Within r2SCAN with half a core hole, an O atom (neighbours Zn at 1.92 Å (which has 4 O), Zn at 2.01 Å (3 O), In at 2.07 Å (5 O), In at 2.42 Å (5 O)) in amorphous InGaZnO4 of low density (5.24 g/cm³) (defect-free, quenched sample 1, 1 eV broadening, energy scale calibrated to ZnO's measured peak) (remark: not checked against measurements; a learned potential made the glass) is found to have a X-ray absorption cross-section σ at O K-edge peak 1 of 3 of 0.79 Mb, an O K-edge XAS peak cross-section (peak 2 of 3) of 0.94 Mb and an O K-edge absorption cross section at the 3rd of 3 peaks of 0.89 Mb.